DFT results

PET-OMat-S (machine-learned potential) predicts that La6Co2Ni (P-31m) has a formation enthalpy of -0.12 eV atom⁻¹.
SevenNet-l3i5 (machine-learned potential) predicts that Ba2Au6Tl5In (Pm) has a formation enthalpy of -0.36 eV atom⁻¹.